compound  method  remark  calculated E_g including tail states [eV]
amorphous Si21.3Sr20.5O48.3N9.9  r2SCAN  a learned potential made the glass  3.30
amorphous Al-La-Si-O (cation ratio Al:La:Si = 50:36:14)  r2SCAN  a learned potential made the glass  4.42
amorphous Mg60Si40 oxide  HSE06  a learned potential made the glass  5.22
amorphous Sr41Al32Si15La12 oxide  HSE06  a learned potential made the glass  4.85
amorphous Si82Y18 oxide  HSE06  a learned potential made the glass  5.93
amorphous Si-Ta-O (cation ratio Si:Ta = 80:20)  HSE06  a learned potential made the glass  5.39
amorphous Si-La-O (cation ratio Si:La = 94:6)  HSE06  a learned potential made the glass  6.17
amorphous Si89Mg11 oxide  HSE06  a learned potential made the glass  5.89
amorphous Mg51Si28Al21 oxide  HSE06  a learned potential made the glass  5.17
amorphous Al-Si-Ti-O (cation ratio Al:Si:Ti = 48:47:5)  HSE06  a learned potential made the glass  4.99
amorphous Mg-Si-O (cation ratio Mg:Si = 50:50)  HSE06  a learned potential made the glass  5.42
amorphous Si-Al-O (cation ratio Si:Al = 72:28)  HSE06  a learned potential made the glass  6.02
amorphous Al19.2Si14.6La4.6O54.8N6.8  HSE06  a learned potential made the glass  4.74
amorphous Si-Ti-Al-O (cation ratio Si:Ti:Al = 85:9:6)  HSE06  a learned potential made the glass  5.08
amorphous Si35Ti2.2O39.6N23.2  HSE06  a learned potential made the glass  2.96
amorphous Si63Y25Ta12 oxynitride with 29% N  HSE06  a learned potential made the glass  3.72